Crystal, Case, Method, Remark, Length of the shortest molybdenum–molybdenum bond [Å], Longest Mo–Mo bond [Å], d(Mo–S_ads) [Å]
clean Mo(110), "surface Mo atom (bonded to 10 Mo, and to S of the adsorbate; level with the adsorbate-free surface's top heavy atom) beside reacted SF6 (split into S (on Mo) and 6 × F (on Mo)), coverage 0.89 per nm²", r2SCAN+rVV10, other products may be lower, 2.56, 3.29, 2.38